## Al₂O₃ (amorphous, F coverage 7.2 nm⁻²), etch step HCl(g) → Cl (on 1 Al) + H (on 1 O), with the surface's O-Al and O-Al parted (HCl splitting its H-Cl bond, starting over Al and O), 1.11 nm² supercell
r²SCAN+rVV10 results
remark: one patch of a glass that a learned potential made; the surface is metastable, as it has a lower form; charges from the smooth valence density
total Bader charge of the gas-derived atoms at the transition state: -0.07 e